* one zirconium atom on an unsupported, defect-free monolayer of 1H-NbS2: r2SCAN+rVV10 on rev-vdW-DF2 geometries (remark: not checked against measurements; noisy, as this method makes the sheet falsely magnetic) cross-layer diffusion barrier starting at the landing site 3.64 eV
* amorphous SiO2 of ordinary density, built by bond switching, reaction Si-O + NH3 → Si-NH2 + H-O of one molecule with one Si-O bond, at one 1.61 Å bond picked as typical, with the attacked Si bonded to 4 O, and the leaving O to 2 Si at an angle of 132° to the bond: r2SCAN+rVV10 (remark: this method missed its lab check on reaction energies; the glass is a bond-switching model; the attacked bond doesn't fully break) energy of reaction from the separated gas molecule and glass, negative when energetically favored 1.33 eV
* 2×1-reconstructed Si(100) slab with both atoms of every dimer singly H-terminated, Cl atom (bonded to Si of the surface) of reacted PCl3 (split into Cl2P (on Si) and Cl (on Si)), θ = 0.85 nm⁻²: r2SCAN on r2SCAN+rVV10 geometries (remark: other products may be lower) ground-state Bader charge of Cl -0.76 e, Cl Bader charge (core-hole state, incl. hole charge) -0.02 e, adsorbate's uptake of Bader electrons in response to core ionisation (overstates the charge transfer) 0.19
* rock-salt GaN co-doped with 8.33 at.% Zn and 4.17 at.% Nb (cation basis), relaxed lattice parameters and positions (zero stress), one Ga42Zn4Nb2N48 SQS, no configurational averaging: HSE06 on r2SCAN+rVV10 geometries (remark: this method missed its lab check) computed energy band gap (counting any defect levels) 2.02 eV
* O-deficient, Sr-doped monoclinic Hf0.25Zr0.75O2 (P21/c), 3.12% of cation sites holding Sr and 1.56% of O sites empty for charge neutrality, relaxed lattice parameters and positions (zero stress), one Zr24Hf7SrO63 SQS, no configurational averaging: HSE06 (remark: not checked against measurements) average ion-clamped dielectric constant ε∞ 4.40
* CH3C(CH)OH adsorbate on the Al/Rh-terminated RhAl(110) facet: rev-vdW-DF2 r(O–H) within the adsorbate 0.99 angstrom
* Al(MeCp)I2 adsorbed on Al/Sc-terminated Al3Sc(111): rev-vdW-DF2 shortest adsorbate-surface Al-Al bond length 2.58 angstrom, d_min(Al–Sc), adsorbate Al to surface Sc 3.19 angstrom, d_min(C–Sc), adsorbate C to surface Sc 2.65 angstrom, d_min(I–Sc), adsorbate I to surface Sc 3.05 angstrom, d_max(C-C) within the adsorbate 1.49 angstrom, r(Al–C) within the adsorbate 2.09 angstrom
* RuAl in Pm-3m, interstitial B: PBEsol + defect scattering theory (remark: not checked against measurements) specific residual resistivity (dilute limit) 2.79 μΩ cm per at.%